Calculated properties

When the removal of one surface atom as SiCl2(g) on Si(110) with top-site H termination (one H per top Si atom) and 9.6 Cl per nm² substituted for H (1.25 nm² surface cell) is calculated with r²SCAN+rVV10 (remark: not checked against measurements; an upper bound), the E_rem, lowest value among the sites found, any ligands sourced from the surface is 3.38 eV.
When the removal of one surface atom as AlF3(g) on initially bare Al(111), after adsorbing 14.5 F per nm² (0.83 nm² cell) is calculated with r²SCAN+rVV10 (remark: not checked against measurements; a rebuilt layer, which a real surface needn't reach; an upper bound), the E_rem, lowest value among the sites found, any ligands sourced from the surface is 2.73 eV.